First-principles data

When SrNbO2N [Ima2, no. 46] is calculated with r2SCAN meta-GGA (remark: has imaginary modes; without LO-TO splitting), the highest zone-center phonon is 960 cm⁻¹.
When HfTiO4 [P-1, no. 2] is calculated with r2SCAN meta-GGA (remark: without LO-TO splitting), the highest zone-center phonon is 799 cm⁻¹.
We ran r2SCAN+rVV10 on AgTeF5 [Pnma, no. 62] (remark: has imaginary modes; without LO-TO splitting) and found that its highest zone-center phonon is 606 cm⁻¹.
When tetragonal Ruddlesden-Popper Sr3Hf2O7 is calculated with r2SCAN meta-GGA (remark: without LO-TO splitting), the highest zone-center phonon is 739 cm⁻¹.
When NbNiB2 [Pnma, no. 62] is calculated with r2SCAN meta-GGA (remark: without LO-TO splitting), the highest zone-center phonon is 738 cm⁻¹.
When BaNd2ZnO5 [I4/mcm] is calculated with r2SCAN meta-GGA (remark: without LO-TO splitting), the highest zone-center phonon is 649 cm⁻¹.
We ran r2SCAN meta-GGA on YMgAlS4 [Imma] (remark: without LO-TO splitting) and found that its highest zone-center phonon is 392 cm⁻¹.
We ran r2SCAN+U+rVV10 on Cs3CoBr5 [I4/mcm, no. 140] (remark: without LO-TO splitting) and found that its highest zone-center phonon is 246 cm⁻¹.
We ran r2SCAN+rVV10 on CsRb2Sb2Br9 [P-3m1, no. 164] (remark: has imaginary modes; without LO-TO splitting) and found that its highest zone-center phonon is 214 cm⁻¹.
When Sc4Ir7Ge6 [Im-3m] is calculated with r2SCAN meta-GGA (remark: without LO-TO splitting), the highest zone-center phonon is 270 cm⁻¹.
We ran r2SCAN meta-GGA on In2Ga4O9 [P-3c1] (remark: without LO-TO splitting) and found that its highest zone-center phonon is 678 cm⁻¹.
When K3CdNi2F9 [P-3m1, no. 164] is calculated with r2SCAN+U (remark: has imaginary modes; without LO-TO splitting), the highest zone-center phonon is 550 cm⁻¹.
We ran r2SCAN meta-GGA on BiCuS [P1, no. 1] (remark: without LO-TO splitting) and found that its highest zone-center phonon is 315 cm⁻¹.
When LiCaBi [Pnma, no. 62] is calculated with r2SCAN+rVV10 (remark: without LO-TO splitting), the highest zone-center phonon is 352 cm⁻¹.
When Tb3Cu3Sb4 [I-43d] is calculated with r2SCAN meta-GGA (remark: without LO-TO splitting), the highest zone-center phonon is 205 cm⁻¹.
When Ag5Cr2F12 [C2/m, no. 12] is calculated with r2SCAN+U (remark: without LO-TO splitting), the highest zone-center phonon is 568 cm⁻¹.